When WMoP₂Br₂ [P6̄m2] (in the WMoP₂Cl₂ lattice) is calculated with DFT (LDA), the density of states within about 0.2 eV of the Fermi level is 0.763 states/eV per atom.

When PdCdSi [Fmmm] is calculated with DFT-r2SCAN, the density of states within about 0.2 eV of the Fermi level is 0.306 states/eV per atom.